DFT results

| Formula | System | Method | Remark | ⁵¹V quadrupolar coupling constant [MHz] |
|---|---|---|---|---|
| c-Si | interstitial vanadium atom, charge 0, spin 5/2, about Td symmetry, nucleus: V with 10 Si at 2.49 to 2.73 Å, part of the defect and with the most spin | HSE | not checked against measurements; the ground state is unsure | 0.00 |